ZrNi<sub>2</sub>Si in P6<sub>3</sub>/mmc, (10-10) surface plane, 10.2 Å thick film by r2SCAN => WF 3.61 eV
Cr4AlTe8 in F-43m, (001) surface, 11.1 Å film by HSE06 (remark: doubtful: this k-mesh is coarse for a metal) => WF 5.48 eV
HfRhNiSn in F-43m, (110) surface plane, 6.7 Å thick film by r2SCAN => WF 4.10 eV
Hf<sub>2</sub>MnB<sub>2</sub> in P4/mbm, (101) surface plane, 4.4 Å thick film by PBEsol => WF 3.61 eV
Mg<sub>4</sub>AgGa<sub>5</sub> in P4/mmm, (110) surface plane, 8.4 Å thick film by HSE06 => WF 3.94 eV
Cs<sub>2</sub>TaF<sub>2</sub>Br<sub>4</sub> in C2/m, (110) surface plane, 6.1 Å thick film by r2SCAN => WF 3.42 eV
Fe2AgS3, (001) film, about 11 Å thick, with Te for the outermost S by r2SCAN (remark: doubtful) => WF 5.09 eV
ullmannite NiSbS, (001) surface plane, 5.9 Å thick film by LDA => WF 4.74 eV
ScRh<sub>2</sub>Si<sub>2</sub> in I4/mmm, (100) surface plane, 5.9 Å thick film by r2SCAN => WF 4.49 eV
BaYPt2 in P4/mmm, (110) surface, 5.0 Å film by MS-PBEl => WF 2.35 eV
Mg<sub>5</sub>Pt<sub>3</sub> in I4/mcm, (101) surface plane, 9.4 Å thick film by HISS => WF 3.65 eV
Mo<sub>2</sub>C in Pbcn, (110) surface plane, 7.4 Å thick film by HSE06 => WF 3.79 eV [measured: Mo2C (phase not stated): work function = 4.74 eV]
Hf<sub>3</sub>Zr<sub>3</sub>GaSb<sub>2</sub> in P-62m, (10-10) surface plane, 6.5 Å thick film by PBEsol => WF 3.85 eV
TiVAl<sub>2</sub> in P4/mmm, (110) surface plane, 3.8 Å thick film by r2SCAN => WF 4.07 eV
Ca<sub>2</sub>Rh in I4/mcm, (100) surface plane, 10.4 Å thick film by TM => WF 2.64 eV
Ti<sub>2</sub>MnTe<sub>6</sub> in C2/m, sheet, 1-layer by rVV10 => WF 4.89 eV
Rh<sub>2</sub>Zn in I4/mmm, (001) surface plane, 5.5 Å thick film by r2SCAN+rVV10 => WF 5.13 eV
RuIrCu in P4/nmm, (001) surface plane, 10.8 Å thick film by r2SCAN => WF 5.22 eV
La<sub>3</sub>Pt<sub>2</sub>NiSn<sub>3</sub> in P-62m, (10-10) surface plane, 19.7 Å thick film by r2SCAN => WF 2.77 eV
Pb<sub>3</sub>SeTe<sub>2</sub> in Immm, (001) surface plane, 6.7 Å thick film by PBEsol => WF 4.56 eV
LaPtBN in P4/nmm, (100) surface plane, 5.7 Å thick film by PBEsol => WF 3.18 eV
MnFe<sub>3</sub>CoNi in P4mm, (110) surface plane, 3.5 Å thick film by r2SCAN => WF 4.54 eV
Sc<sub>4</sub>GaGeC<sub>2</sub> in P-6m2, (11-20) surface plane, 8.2 Å thick film by HISS => WF 2.97 eV
Ba<sub>4</sub>CaAg in P4/mmm, (110) surface plane, 5.8 Å thick film by r2SCAN => WF 2.28 eV
CoPdSi<sub>4</sub> in R-3m, (11-20) surface plane, 3.9 Å thick film by GAM => WF 4.54 eV
Sc<sub>8</sub>AgGa<sub>2</sub> in C2/m, (110) surface plane, 8.9 Å thick film by r2SCAN => WF 3.18 eV
PuRh3 in Pm-3m, (111) surface, 6.8 Å film by PBEsol => WF 4.13 eV
Ti<sub>3</sub>Ru in Cmcm, (010) surface plane, 4.4 Å thick film by PBEsol => WF 4.27 eV
Hf<sub>2</sub>TiMoN<sub>2</sub> in Amm2, (010) surface plane, 3.7 Å thick film by r2SCAN => WF 3.76 eV
Ag<sub>4</sub>Zn in C2/m, (110) surface plane, 10.2 Å thick film by vdW-DF3-opt2 => WF 4.45 eV
Fe<sub>4</sub>Zn<sub>3</sub> in I4/mmm, (101) surface plane, 8.6 Å thick film by PBEsol => WF 4.04 eV
MgYPd, (001) film, approximately 13 Å thick, indexed in the ordered unit cell, with Yb on the outermost Y sites by r2SCAN => WF 2.91 eV